First-principles data

Bi2Sb4O8S [No. 2] by MACE-MPA-0 (machine-learned potential) => heat of formation -1.31 eV per atom
VIr2Zn [P4/mmm] by AM05 => heat of formation -0.39 eV per atom
AuMgBa2 [No. 123] by PET-MAD-S 1.6 (machine-learned potential) => heat of formation -0.45 eV per atom
InTi4MgN2 [No. 187] by LDA (remark: doubtful: it includes the strain energy of another functional's geometry) => heat of formation -1.39 eV per atom
IrRu2W [No. 63] by MACE-MPA-0 (machine-learned potential) => heat of formation -0.23 eV per atom
Ag2CsI3 [No. 71] by r2SCAN => heat of formation -0.92 eV per atom
Sr3Ba3P3I2Cl [No. 8] by PET-OMat-S (machine-learned potential) => heat of formation -1.56 eV per atom
TaWN [P31m] by r2SCAN-L => heat of formation -0.52 eV per atom
Sn5C2Si3 [R3m] by HSE06 => heat of formation 0.87 eV per atom
NdCdMg2 [No. 225] by MACE-MPA-0 (machine-learned potential) => heat of formation -0.17 eV per atom
Sc5Y3Sr4O16 [No. 6] by r2SCAN+D3(BJ)-ATM (remark: doubtful: it includes the strain energy of another functional's geometry) => heat of formation -3.68 eV per atom
BiSbSeTe2 [No. 10] by r2SCAN+rVV10 (remark: doubtful: it includes the strain energy of another functional's geometry) => heat of formation -0.27 eV per atom
Ag4Au3PdSc4 [No. 44] by LAK (remark: doubtful: it includes the strain energy of another functional's geometry) => heat of formation -0.49 eV per atom
Ga3CdSc2 [No. 156] by r2SCAN+SOC => heat of formation -0.54 eV per atom
Zr2SSeTe2 [No. 44] by PBEsol => heat of formation -0.99 eV per atom
In2AgSc3 [No. 123] by HSE06 => heat of formation -0.45 eV per atom
Bi3AlGa3N [No. 25] by r2SCAN => heat of formation -0.01 eV per atom
Cr2WTi [No. 225] by PBEsol => heat of formation -0.03 eV per atom
RbLiMgCl4 [I4mm] by r2SCAN => heat of formation -2.04 eV per atom
Pb3GeSe4 [P4/mmm] by LDA (remark: doubtful: it includes the strain energy of another functional's geometry) => heat of formation -0.39 eV per atom
Zr2N2S [No. 139] by r2SCAN (remark: doubtful) => heat of formation -1.78 eV per atom
EuAg2Zn2 [I4/mmm] by r2SCAN => heat of formation -0.23 eV per atom
La2TeSeO6F2 [No. 1] by r2SCAN+D4 (remark: doubtful: it includes the strain energy of another functional's geometry) => heat of formation -2.62 eV per atom
AlCu2Ni [No. 123] by PBEsol => heat of formation -0.30 eV per atom